Ru(cyclo[CCHCHCHCHCH])(chd) adsorbed on Ru(0001), chd: 1,3-cyclohexadiene by rev-vdW-DF2 -> net charge of the adsorbed species by Bader analysis -0.30 e, work function change upon adsorption at one adsorbate per 1.59 nm² -1.00 eV, largest harmonic frequency of the adsorbed species 3088 cm⁻¹
one Pd atom on a perfect, vacancy-free 1H-MoS₂ ML sheet (freestanding) by r2SCAN+rVV10 (remark: this method missed its lab check; the top is a crossing of two electronic states) -> E_TS (through-sheet penetration, free atom = 0) 2.97 eV, energy of the penetration transition state referenced to bulk Pd 7.41 eV
amorphous SiO2 with 4.1 OH per nm², MoO2Cl2 adsorbed on a full inhibitor layer of aniline (bound by aniline + OH* → C6H6N* + H2O; 3.4 per nm²), 1.45 nm² cell by r2SCAN+rVV10 (remark: not checked against measurements; one patch of a glass that a learned potential made; the slab has a lower form) -> adsorption energy for molecular (undissociated) adsorption, negative if favourable -0.59 eV
RhCl(CO)₂* -> Rh(CO)₂* + Cl* on RhSi(011) with the MnP structure, Si-terminated, in the b < a < c setting by rev-vdW-DF2 (remark: this method missed its lab check; it probably has a faster way to split) -> activation barrier relative to the adsorbed reactant 0.17 eV, transition-state energy referenced to the vapour-phase reactant -3.36 eV
InGaZnO₄ quenched into the amorphous state at 270 K ps⁻¹, O atom (bonded to 2 In, 1 Ga and 1 Zn; 3.34 Å from the defect) at an O vacancy (charge +2; the missing O was bonded to 1 In, 2 Ga and 1 Zn; nearest metals Ga at 2.1 Å, In at 2.2 Å, Ga at 2.3 Å, Zn at 2.4 Å and Ga at 3.6 Å) by r²SCAN (remark: such values missed their lab check; a learned potential made the glass) -> ¹⁷O quadrupole coupling constant (C_Q) 3.38 MHz, EFG tensor asymmetry 0.58
free-standing rock-salt (Fm-3m) MgO(210) slab with 16 cation layers, 2×1 slab model with a 39 Å² cross section, 4 H₂O added to each of its two faces by r2SCAN+rVV10 (remark: not checked against measurements) -> mean H₂O–cation bond distance for surface H₂O with 1 cation neighbour 2.17 angstrom, mean Bader charge q_B of surface H₂O ligands bound to 1 metal centre -0.06 e
monoclinic zirconia, substitutional Os on the Zr site, total spin moment of 2 μB in the +2 charge state and 3 μB in the +1 charge state by HISS (remark: a lower electronic state was found; such values missed their lab check) -> emission linewidth at 0 K for electron capture by the +2 charge state 0.60 eV
first transition state in the aqueous cleavage of the Ge-N bond of Ge(OH)3-NH2 (a cluster model of the oxidised surface of a nitride of Ge) by acid hydrolysis with H3O⁺, 3 further explicit waters, etchant at 1 mol/L, associative path; at this point: Ge-O forms by ωB97M-V/SMD//B3LYP-D4 -> Wiberg bond index of the Ge–N bond to the leaving group 0.59, IAO atomic charge at the Ge centre 1.76 e, IAO atomic charge on the departing N atom -0.74 e, Wiberg index for the partially formed Ge-O bond 0.07
EtI adsorbed on bare β-Mo2N(001), 0.69 intact molecules per nm² by vdW-DF2 (remark: the surface is metastable, as it has a lower form; at best metastable, as a reacted form is lower in r2SCAN+rVV10) -> shortest I(adsorbate)-Mo(surface) bond length 2.92 angstrom
amorphous indium gallium zinc oxide with an atomic ratio of In:Ga:Zn = 1:3:2, Zn atom (neighbours O at 1.91, 1.99, 2.04 and 2.15 Å; H at 1.71 Å; nearest metal Ga at 2.98 Å; 1.71 Å from the defect) at interstitial H (charge 0; as H on metal; nearest metals Zn at 1.7 Å, Zn at 1.9 Å, Zn at 2.7 Å, In at 2.8 Å and Zn at 2.8 Å) by HSE06 on r2SCAN geometries (remark: a learned potential made the glass; the isotropic part lacks core polarization; this form is never the stable one in HSE06) -> ⁶⁷Zn Fermi contact coupling constant -2.0 MHz, principal ⁶⁷Zn HFCC (smallest in magnitude) -10.1 MHz, principal ⁶⁷Zn HFCC (middle in magnitude) -13.9 MHz, ⁶⁷Zn hyperfine tensor eigenvalue of greatest magnitude 18.2 MHz
yttrium monosilicide (space group Cmcm), interstitial Cl atom by LAK + defect scattering theory (remark: not checked against measurements) -> direction-averaged residual resistivity per atomic percent in the dilute limit 36.4 μΩ cm per at.%
dissociative electron capture by gaseous B(SiH₃)₂ to form the B(SiH₃)⁻ anion and neutral SiH₃ by B2GP-PLYP-D3(BJ)//ωB97X-D3(BJ) (remark: not checked against measurements) -> thermochemical onset at 0 K 2.45 eV